r²SCAN+rVV10 run on 2H-MoTe2 [P63/mmc], Be on Mo's site finished: dNN(Be–Te) at q = -2 = 2.53 angstrom, displacement of Be from the lattice site in charge state -2 = 1.32 angstrom